Computed values

| crystal | space group | system | measured | functional | remark | result |
|---|---|---|---|---|---|---|
| Al2NP | P3m1 | (11-20) surface, 12.2 Å film | - | PW91 | - | electron affinity 4.04 eV |
| (010) alpha-elemental gallium surface | - | 11.5 Å thick film | Ga (Cmce): work function 4.25 eV | DFT (LDA) | - | work function 4.59 eV |
| (010) orthorhombic Ba3Al2Si2 surface | Immm | 7.7 Å thick film | - | vdW-DF-cx | - | work function 1.95 eV |
| zinc-blende scandium(III) nitride | F-43m | neutral Li_i, 32-atom simulation cell | - | DFT-r2SCAN | - | largest shift of a host atom 0.112 Å |
| MnFeTe2 | P-4m2 | - | - | DFT (LDA) | - | density of states within about 0.2 eV of the Fermi level 0.485 states/eV per atom; mean Fermi velocity 4.091 10⁵ m/s; spin polarisation near the Fermi level 40.13 %; largest spin moment on one atom 2.474 μB |
| (001) tetragonal TiNbN2 surface | I41/amd | 8.6 Å thick film | - | DFT-PBE | - | work function 2.75 eV |
| (010) monoclinic In3AlP4 surface | Cm | 6.2 Å thick film | - | r2SCAN+rVV10 | doubtful: it includes the strain energy of another functional's geometry | surface energy 0.94 J/m² |
| hcp Co | P63/mmc | (0001) surface, 17.8 Å film | - | WC | - | density of states within about 0.2 eV of the Fermi level 0.858 states/eV per atom; spin polarisation near the Fermi level -62.58 %; largest spin moment on one atom 1.729 μB |
| monoclinic La2GeI2 | C2/m | - | - | r2SCAN+rVV10 | - | shear modulus (Hill average) 14.22 GPa; Young's modulus (Hill average) 35.71 GPa; Poisson's ratio (Hill average) 0.256 |
| rhombohedral Pb4TeSe3 | R3m | - | - | PET-MAD-S 1.6 (machine-learned potential) | - | shear modulus (Hill average) 10.43 GPa; Young's modulus (Hill average) 26.81 GPa; elastic constant C11 33.61 GPa; elastic constant C12 13.42 GPa; elastic constant C13 15.52 GPa; elastic constant C33 31.40 GPa |
| LaBi3 | - | (111) film, about 9 Å thick | - | DFT-HSE06 | - | calculated band gap 0.00 eV |
| monoclinic SnCuO2 | Cm | freestanding sheet, layer count 1 | - | DFT (LDA) | - | work function 4.82 eV |
| tetragonal NiCuAl2 | P4/mmm | - | - | MACE-MPA-0 (machine-learned potential) | - | volume 12.5 Å³ per atom |
| calcium dibromide | - | freestanding sheet | - | DFT-PBE | - | ionization potential 7.60 eV |
| hexagonal boron nitride | P-6m2 | neutral Li_i, 48-atom simulation cell | - | rev-vdW-DF2 | - | largest shift of a host atom 0.424 Å |
| (001) α-PbO2-type germanium(IV) oxide surface | Pbcn | 4.8 Å thick film | - | rigid-ion Morse (force field) | - | surface energy 1.78 J/m² |
| rhombohedral SbI3 | R-3 | sheet, 3 layers | - | DFT (LDA) | - | cleavage energy 0.15 J/m² |
| orthorhombic Nb4Zn3Al6Si3 | Pmm2 | - | - | PET-OMat-S (machine-learned potential) | - | formation energy -0.33 eV per atom |
| trigonal Ga3AsSb2 | P3m1 | neutral Ga_Sb (site 1 of 2), 24-atom simulation cell | - | LAK | - | density of states within about 0.4 eV of the Fermi level 0.183 states/eV per atom |
| tetragonal LaOBiS2 | - | freestanding sheet, 2 monolayers | - | HSE06@PBE | - | electron affinity 4.40 eV |
| PdSeS | Pca21 | (010) surface, 11.4 Å film | - | DFT-PBEsol | - | surface energy 0.85 J/m² |
| Au2InGa2 | P63/mmc | (0001) surface, 12.8 Å film | - | DFT-PBEsol | doubtful | work function 4.17 eV |
| (010) orthorhombic TiRuO4 surface | Cmmm | 9.9 Å thick film | - | DFT-PBEsol | doubtful | surface energy 0.75 J/m² |
| rhombohedral Al3NO3 | R-3m | neutral V_Al (next to 1 N and 3 O), 28-atom simulation cell | - | DFT-PBEsol | doubtful | largest spin moment on one atom 0.726 μB |
| monoclinic GeSi5N8 | Pm | O_N (site 8 of 8), 1-in-16 replacement | - | DFT-PBE | - | lattice constant a 7.738 Å; lattice constant b 2.968 Å; lattice constant c 7.789 Å; mean distance from the doped site to its 3 nearest neighbours 1.822 Å; change in volume per atom 1.341 % |
| monoclinic GeSiO4 | C2 | - | - | DFT-PBEsol | - | formation energy -2.27 eV per atom |
| orthorhombic magnesium molybdate | Cmcm | - | - | DFT-PBEsol | - | hole mass (harmonic mean over directions) 1.354 m_e |
| D022 zirconium trialuminide | - | Hg_Al (site 2 of 2), 1-in-27 replacement | - | WC | doubtful: it includes the strain energy of another functional's geometry | substitution energy 0.75 eV |
| titanium trisulphide | - | freestanding sheet | - | DFT-r2SCAN | - | calculated band gap 0.55 eV |
| (001) monoclinic SnGeO4 surface | P21/c | 7.4 Å thick film | - | RPBE | - | ionization potential 7.06 eV |
| tetragonal bismuth(V) fluoride | I4/m | - | - | PBE0 | - | calculated band gap 4.57 eV |
| WMoS2Se2 | Cm | sheet, 3 layers | - | PBE+D3(BJ) | doubtful | ionization potential 4.94 eV |